Simulation summary

At the PBEsol on HSE06 geometries level, the Si–N complex (SiLa–NO) in hexagonal lanthanum oxide (P-3m1) (charge +1, spin 1/2, on the O site with 6 La at a mean 2.73 Å, about Cs symmetry, nucleus: N with 5 La at 2.41 to 2.75 Å, part of the defect and with the most spin) (remark: this charge is never the stable one) shows an isotropic ¹⁴N hfcc of 15.7 MHz, a dipolar hyperfine coupling T of ¹⁴N (A∥ = A_iso + 2T) of 34.4 MHz, a CQ(¹⁴N) of 5.33 MHz and a Voronoi atomic spin population ρ of 0.833 electrons.

According to HISS, the vacancy–Y complex (VO–YAl) in α-alumina (R-3c) (spin-polarized, total moment 1 μB at charge state +3 and 0 μB at charge state +2) (remark: such values missed their lab check) has a vertical emission energy for radiative electron capture at charge state +3 of 6.90 eV and an optical ionization energy (vertical) for hole detrapping from charge +3 of 2.55 eV.

According to DFT-PBEsol, a cobalt(30-32) slab (P63/mmc) (unreconstructed stepped surface, (10-11) terraces with closely spaced top two planes, PBEsol minimum-energy edge termination with 8-fold coordinated Co as its least coordinated atom) (remark: not checked against measurements) has a surface energy of 2.9 J m-2. When Co (Fm-3m) is measured, the mean surface energy is 2.282 J/m² (high temperature, near melting point).

At the LAK ΔSCF on r²SCAN geometries level, an O atom (bonded to 3 Hf at 2.07 to 2.45 Å and 1 Ti at 2.10 Å; 3.3 Å from the defect's centre; 2.0 Å into the amorphous HfO2 from the electrode's outer plane) at interstitial H (4.0 Å into the amorphous HfO2 from the electrode's outer plane) in a stack of amorphous HfO2 and amorphous SiO2 between TiN(001) electrodes with 1.7 more O per nm² (remark: atoms' shifts narrowly missed their lab check; one small model of the interface; the stack has a lower, rebuilt form; includes a wider rearrangement of the stack; the shift's zero is unsure by a few tenths of an eV) shows an O 1s core-level shift (CLS) referenced to the average binding energy 3 to 5.5 Å from the metal in amorphous HfO2 with the defect absent of -0.34 eV.